[HSE12] V6CN2 [#149], on the lattice of Ta6CN2: computed bandgap energy = 0.0 eV
[r2SCAN] PdRhIn2 [#225]: V/N = 17 Å³ per atom
[r²SCAN+rVV10] Co2CuIn [#123]: V/N = 13 Å³ per atom
[r2SCAN] BaGa4Al3 [#123]: phonon-limited in-plane resistivity ρab at 300 K = 11.71 μΩ·cm, e-ph resistivity at 300 K (I ∥ c) = 74.05 μΩ·cm, electron-phonon coupling parameter = 0.430, electronic MFP λe (T = 300 K) = 10.76 nm
[r²SCAN+rVV10] VMn2 [#12] (remark: doubtful): net spin moment = 1.4 Bohr magnetons per atom
[HSE06] WTi3N4 [P3m1]: elastic stiffness constant C33 = 376.5 GPa, elastic stiffness constant C44 = 5.21 GPa, Poisson's ratio νH in the Hill approximation = 0.454, isotropic aggregate VP = 6.295 km s⁻¹, transverse wave speed cT in a polycrystalline solid = 1.826 km s⁻¹, ΘD (elastic) = 272.1 K
[PBEsol] CdPb3Se3Te [#160]: hole effective mass mh* harmonically averaged over directions = 0.467 m₀, arithmetic mean of the Voigt and Reuss shear moduli = 9.96 GPa, modulus of elasticity (Hill average) = 26.57 GPa, elastic stiffness constant C11 = 64.43 GPa, elastic stiffness constant C12 = 46.97 GPa
[SevenNet-l3i5 (machine-learned potential)] InAl3Bi4 [P3m1], on the lattice of InAl3Sb4: minimum optical phonon frequency ω_min at the Γ point (imaginary modes negative) = 11.12 1/cm